Task: estimate the DFT-HSE06 result for a Zr atom occupying a Nb lattice site (Zr_{Nb}) (14-fold site) in orthorhombic Nb3N (Pnma) (1 of 24 replaced) (remark: doubtful: the cell isn't fully relaxed).
Answer: D(E) averaged from about 0.4 eV below to about 0.4 eV above E_F 0.373 states/eV per atom

Q: What does DFT-PBEsol give for Ga substituting for Si in YMo2Si2C (P4/mmm) (1 in 16)?
A: The D(E) averaged from about 0.4 eV below to about 0.4 eV above E_F is 0.525 states/eV per atom.

Q: What does HSE12s give for Pd2AuSnSb (P3m1)?
A: The D(E) averaged from about 0.4 eV below to about 0.4 eV above E_F is 0.298 states/eV per atom.

Q: What does TASK give for trigonal TaMoS2Se2 (P3m1)?
A: The D(E) averaged from about 0.4 eV below to about 0.4 eV above E_F is 0.320 states/eV per atom.

Task: estimate the MS-B86bl result for tetragonal ScMn2Al5 (I4/mmm).
Answer: D(E) averaged from about 0.4 eV below to about 0.4 eV above E_F 0.463 states/eV per atom, spin polarization near the Fermi level -20.78 % and maximum local spin moment 2.738 μB

Q: What does DFT-HSE06 give for monoclinic CoCu2In3 (C2/m)?
A: The D(E) averaged from about 0.4 eV below to about 0.4 eV above E_F is 0.279 states/eV per atom.

Q: What does DFT-r2SCAN give for the neutral Ca self-interstitial (Ca_{i}) in tetragonal Ca3Cu2O4Br2 (I4/mmm) (supercell of 33 atoms)?
A: The D(E) averaged from about 0.4 eV below to about 0.4 eV above E_F is 0.118 states/eV per atom.

Q: What does BEEF-vdW give for ZrTiN2 (C2)?
A: The D(E) averaged from about 0.4 eV below to about 0.4 eV above E_F is 0.406 states/eV per atom.

Q: What does DFT-HSE06 give for a Gd atom occupying a Ru lattice site (Gd_{Ru}) in B2 RuAl (Pm-3m) (doped with 6.25% gadolinium)?
A: The D(E) averaged from about 0.4 eV below to about 0.4 eV above E_F is 0.461 states/eV per atom, the spin polarization near the Fermi level is -2.25 %, the M_tot per cell is 7.982 μB and the maximum local spin moment is 7.224 μB.

Q: What does r2SCAN+rVV10 give for trigonal ZrMoSeTe3 (P3m1)?
A: The D(E) averaged from about 0.4 eV below to about 0.4 eV above E_F is 0.320 states/eV per atom.

Q: What does r2SCAN+SOC give for the neutral C self-interstitial (C_{i}) in monoclinic Ta5TiC5Si (Cm) (supercell of 36 atoms)?
A: The D(E) averaged from about 0.4 eV below to about 0.4 eV above E_F is 0.326 states/eV per atom.

Task: estimate the DFT (LDA) result for the neutral Ag self-interstitial (Ag_{i}) in hexagonal PdAg15 (P-6m2) (supercell of 32 atoms).
Answer: D(E) averaged from about 0.4 eV below to about 0.4 eV above E_F 0.288 states/eV per atom